DFT results

According to HSE06 (partly with r²SCAN force constants) + T-matrix and Boltzmann transport, a C atom occupying an Al lattice site (CAl) in zinc blende aluminum phosphide (1×10²⁰ cm⁻³ of defects in the +1 charge state, neglecting phonon-carrier scattering) (remark: the same calculation in r2SCAN missed its lab check on dopants that give free carriers) has an average phonon-defect relaxation rate 1/τ at 1 THz, mass mismatch only of 0.010 ns⁻¹, an average phonon-defect relaxation rate 1/τ at 1.5 THz, mass mismatch only of 0.055 ns⁻¹, an average phonon-defect relaxation rate 1/τ at 2 THz, mass mismatch only of 0.19 ns⁻¹, an average phonon-defect relaxation rate 1/τ at 3 THz, mass mismatch only of 1.3 ns⁻¹, an average phonon-defect relaxation rate 1/τ at 4 THz, mass mismatch only of 7.0 ns⁻¹ and an average phonon-defect relaxation rate 1/τ at 6 THz, mass mismatch only of 30 ns⁻¹.

According to RPBE//r²SCAN+rVV10, the etch reaction HfF4(s) + 3 CH3SH(g) → HfF(SCH3)3(g) + 3 HF(g) of bulk HfF4 in C2/c (remark: only r2SCAN+rVV10 has a lab check's verdict) has an energy change of the overall reaction per etched atom of 3.45 eV.